When Sr$_{5}$SnTe$_{6}$ in C2/m is calculated with r²SCAN+rVV10, the electron effective mass m$_{n}$* (density of states) is 0.95 mₑ, the effective density of states in the conduction band at 300 K is 2.3e+19 per cm³, the energy separation between the two lowest conduction bands is 0.40 eV, the hole effective mass m$_{p}$* is 2.4 mₑ, the DOS effective mass m*$_{DOS}$ (holes) is 3.8 mₑ and the N$_{V}$ (300 K) is 1.9e+20 per cm³.
We ran r2SCAN meta-GGA on InGa$_{4}$Bi in F$\bar{4}$3m and found that its EFG tensor eigenvalue V$_{zz}$ for In is 0.00 ×10²¹ V/m², its EFG tensor eigenvalue V$_{zz}$ for Ga is -2.43 ×10²¹ V/m², its Ga-site field-gradient asymmetry parameter is 0.00, its modulus of the gallium nuclear quadrupole coupling e²Qq/h is 10.0 MHz, its highest pure quadrupole resonance frequency of gallium is 5.02 MHz and its EFG tensor eigenvalue V$_{zz}$ for Bi is 0.00 ×10²¹ V/m².